Calculated properties

[DFT (PBEsol)] cubic Co₄MoRu (F4̄3m): formation energy = 0.05 eV per atom